Calculated properties

With r2SCAN, we obtain for a (001)-oriented Hf2Pt2InSb surface [I-42d] (top layer 2 Pt, then Hf2InSb and, on the other side, top layer Hf2InSb, then 2 Pt) an averaged surface energy E_surf of 2.07 J/m2 and a directionally averaged mean tensile surface stress f of 1.5 N/m.

With r²SCAN+U, we obtain for a (10-11)-oriented BaMgNiF6 surface [P-31c] (top layer F, then Ba and, on the other side, top layer F, then Ni and F) an averaged surface energy E_surf of 0.66 J/m2, an E − E_VBM of occupied surface states of 0.14 eV, an empty surface state depth below E_C of 1.36 eV and a directionally averaged mean tensile surface stress f of 0.2 N/m.

Calculations on the (100) surface of V6SiSb [Pm-3] (ending in V2Sb over V and, on the other side, ending in V over V2Si) with r2SCAN yield an averaged surface energy E_surf of 2.25 J/m2 and a directionally averaged mean tensile surface stress f of 3.1 N/m.

Calculations on the (001) surface of W3Mo [Immm] (ending in 2 W over WMo and, on the other side, ending in WMo over 2 W) with r2SCAN yield an averaged surface energy E_surf of 3.40 J/m2 and a directionally averaged mean tensile surface stress f of 4.0 N/m.

Calculations on a (001)-oriented FeSnRuO6 surface [P42nm] (top layer a half layer of FeO2, then RuO2 and, on the other side, top layer a half layer of FeO2, then SnO2) with r2SCAN yield an averaged surface energy E_surf of 1.70 J/m2 and a directionally averaged mean tensile surface stress f of 0.6 N/m.

Calculations on a (100)-oriented Sr4YIn5 surface [P4/mmm] (top layer Sr4Y, then 5 In and, on the other side, top layer 5 In, then Sr4Y) with r2SCAN yield an averaged surface energy E_surf of 0.88 J/m2 and a directionally averaged mean tensile surface stress f of 0.3 N/m.

Calculations on a (100)-oriented EuFe4P12 surface [Im-3] (top layer EuP4, then 4 P and, on the other side, top layer 4 P, then 4 Fe) with r2SCAN yield an averaged surface energy E_surf of 1.37 J/m2 and a directionally averaged mean tensile surface stress f of -0.1 N/m.

With r2SCAN, we obtain for a (001)-oriented Si2BP surface [I-42d] (top layer 2 Si, then BP and, on the other side, top layer BP, then 2 Si) an averaged surface energy E_surf of 1.81 J/m2, an empty surface state depth below E_C of 0.44 eV and a directionally averaged mean tensile surface stress f of 1.6 N/m.

With r2SCAN, we obtain for a (101)-oriented BaFeNiAs2 surface [I-4m2] (top layer a half layer of Ba, then Fe and, on the other side, top layer a half layer of Ba, then Ni) an averaged surface energy E_surf of 0.90 J/m2 and a directionally averaged mean tensile surface stress f of 0.3 N/m.

Calculations on a (110)-oriented Zr6Pd7Al16 surface [Fm-3m] (top layer Zr2Pd3Al8, then 2 Al and, on the other side, top layer 2 Al, then 2 Zr) with r2SCAN yield an averaged surface energy E_surf of 1.74 J/m2 and a directionally averaged mean tensile surface stress f of 2.3 N/m.

Calculations on a (001)-oriented MnSi4P4 surface [P1] (top layer Si, then P, Si and P and, on the other side, top layer P, then Si, P and Mn) with r2SCAN yield an averaged surface energy E_surf of 1.22 J/m2 and a directionally averaged mean tensile surface stress f of 1.3 N/m.

Calculations on a (103)-oriented BaRh2GeP surface [I4mm] (top layer Rh, then P and, on the other side, top layer Rh, then Ge) with r2SCAN yield an averaged surface energy E_surf of 0.99 J/m2 and a directionally averaged mean tensile surface stress f of -0.1 N/m.

With r2SCAN, we obtain for a (111)-oriented RuSeS surface [P213] (top layer 3 Se, then S and, on the other side, top layer 3 S, then Se) an averaged surface energy E_surf of 1.56 J/m2 and a directionally averaged mean tensile surface stress f of 1.6 N/m.

With r2SCAN, we obtain for a (001)-oriented SrLaPt2 surface [Amm2] (top layer La, then Pt and, on the other side, top layer Sr, then Pt) an averaged surface energy E_surf of 0.61 J/m2 and a directionally averaged mean tensile surface stress f of 1.2 N/m.

Calculations on the (001) surface of SrCaYBiO6 [P-1] (ending in SrCaO2 over O and, on the other side, ending in 2 O over YBi) with r2SCAN yield an averaged surface energy E_surf of 1.11 J/m2, an E − E_VBM of occupied surface states of 0.49 eV, an empty surface state depth below E_C of 0.76 eV and a directionally averaged mean tensile surface stress f of 0.5 N/m.

With r²SCAN+rVV10, we obtain for a (001)-oriented BaIn2Te2S2 surface [Cccm] (top layer a half layer of Ba, then Te) an averaged surface energy E_surf of 0.45 J/m2, an E − E_VBM of occupied surface states of 0.25 eV and a directionally averaged mean tensile surface stress f of 0.1 N/m.

Calculations on a (001)-oriented CaLa5Te6 surface [C2/m] (top layer CaLa2, then 3 Te and, on the other side, top layer 3 Te, then 3 La) with r²SCAN+rVV10 yield an averaged surface energy E_surf of 1.14 J/m2 and a directionally averaged mean tensile surface stress f of 0.1 N/m.

With r2SCAN, we obtain for the (001) surface of YNiGe [Pnma] (ending in half a plane of Y over Y and, on the other side, ending in half a plane of Y over NiGe) an averaged surface energy E_surf of 1.76 J/m2 and a directionally averaged mean tensile surface stress f of 1.4 N/m.

With r2SCAN, we obtain for a (001)-oriented Sr3Pd3Zn surface [Cmcm] (top layer Sr, then Pd and, on the other side, top layer SrPd, then Sr) an averaged surface energy E_surf of 0.72 J/m2 and a directionally averaged mean tensile surface stress f of 0.9 N/m.

With r2SCAN, we obtain for a (100)-oriented FeCo2Al3 surface [P4/mmm] (top layer FeCo2, then 3 Al and, on the other side, top layer 3 Al, then FeCo2) an averaged surface energy E_surf of 2.74 J/m2 and a directionally averaged mean tensile surface stress f of 2.1 N/m.

With r2SCAN, we obtain for a (010)-oriented BiMnO3 surface [Pnma] (top layer BiO, then O and, on the other side, top layer O, then Mn) an averaged surface energy E_surf of 0.67 J/m2 and a directionally averaged mean tensile surface stress f of 1.4 N/m.

With r2SCAN, we obtain for the (331) surface of ZrIr2 [Fd-3m] (ending in Ir over Zr and, on the other side, ending in Zr over 3 Ir) an averaged surface energy E_surf of 2.28 J/m2 and a directionally averaged mean tensile surface stress f of 2.3 N/m.

With r2SCAN, we obtain for a (001)-oriented TiNb4 surface [Fmmm] (top layer Ti, then Nb and, on the other side, top layer Nb, then Nb, Nb and Nb) an averaged surface energy E_surf of 2.07 J/m2 and a directionally averaged mean tensile surface stress f of 0.9 N/m.

Calculations on a (211)-oriented filled skutterudite LaRu4As12 surface (top layer As, then LaRu (out of LaRu2) and As and, on the other side, top layer Ru (out of LaRu2), then As) with r2SCAN yield an averaged surface energy E_surf of 1.42 J/m2 and a directionally averaged mean tensile surface stress f of 0.1 N/m.